1. Ru2Fe4Co5Ni in I4/mmm: GGA-PBEsol mass density 9.779 g/cm3, mean distance to the closest neighbouring atom 2.472 Å, lattice parameter a 3.581 Å, c-axis length 20.63 Å, average distance d_avg from Ni to the 12 nearest atoms 2.483 Å, average distance d_avg from Co to the 12 nearest atoms 2.502 Å
2. ordered Hf0.125Zr0.125Ti0.75O2 in Pmmm: r²SCAN mass density 5.116 g/cm3, mean distance to the closest neighbouring atom 1.965 Å, lattice parameter a 6.069 Å, unit-cell parameter b 6.564 Å, c-axis length 6.622 Å, average distance d_avg from Hf to the 6 nearest atoms 2.059 Å
3. ordered Zr0.5Ti0.5O2 in I-4m2: GGA-PBEsol mass density 4.400 g/cm3, mean distance to the closest neighbouring atom 1.980 Å, average distance d_avg from Zr to the 6 nearest atoms 2.074 Å [experiment: Zr0.5Ti0.5O2 (orthorhombic, Pbcn): density = 5.15 g/cm³ (theoretical density from unit cell)]
4. AlGa2BN4 in Amm2: GGA-PBEsol mass density 5.002 g/cm3, mean distance to the closest neighbouring atom 1.742 Å, lattice parameter a 3.020 Å, unit-cell parameter b 6.004 Å, c-axis length 8.543 Å, average distance d_avg from B to the 4 nearest atoms 1.689 Å
5. ordered InAs0.5P0.25Sb0.25 in P-42m: r²SCAN mass density 5.381 g/cm3, mean distance to the closest neighbouring atom 2.637 Å, lattice parameter a 6.176 Å, c-axis length 6.162 Å, average distance d_avg from P to the 4 nearest atoms 2.600 Å, average distance d_avg from As to the 4 nearest atoms 2.661 Å
6. CuAu-I Al0.5In0.5As: GGA-PBEsol mass density 4.769 g/cm3, mean distance to the closest neighbouring atom 2.512 Å, average distance d_avg from In to the 4 nearest atoms 2.617 Å, average distance d_avg from Al to the 4 nearest atoms 2.477 Å
7. ordered Be3Zn0.5Cd0.5O4 in Imm2: GGA-PBEsol mass density 4.205 g/cm3, mean distance to the closest neighbouring atom 1.668 Å, lattice parameter a 5.588 Å, unit-cell parameter b 6.816 Å, c-axis length 7.462 Å, average distance d_avg from Zn to the 4 nearest atoms 1.944 Å
8. Si2Ge in Pm: GGA-PBEsol mass density 3.608 g/cm3, mean distance to the closest neighbouring atom 2.386 Å, lattice parameter a 7.466 Å, unit-cell parameter b 3.670 Å, c-axis length 9.029 Å, angle between the a and c axes of the conventional cell 106.6 °
9. AlBN2 in Pmc21: r²SCAN mass density 3.397 g/cm3, mean distance to the closest neighbouring atom 1.658 Å, average distance d_avg from Al to the 4 nearest atoms 1.859 Å, average distance d_avg from B to the 4 nearest atoms 1.625 Å
10. MgCdHgTe3 in C222: r²SCAN mass density 5.723 g/cm3, mean distance to the closest neighbouring atom 2.818 Å, lattice parameter a 6.546 Å, unit-cell parameter b 19.52 Å, c-axis length 6.541 Å, average distance d_avg from Hg to the 4 nearest atoms 2.850 Å
11. Ca4Hf3ZrS12 in Pm: GGA-PBEsol mass density 4.676 g/cm3, mean distance to the closest neighbouring atom 2.559 Å, lattice parameter a 8.208 Å, unit-cell parameter b 3.679 Å, c-axis length 13.78 Å, angle between the a and c axes of the conventional cell 90.08 °
12. SnSiGe2 in P-4m2: GGA-PBEsol mass density 4.926 g/cm3, mean distance to the closest neighbouring atom 2.480 Å, average distance d_avg from Si to the 4 nearest atoms 2.439 Å, average distance d_avg from Sn to the 4 nearest atoms 2.605 Å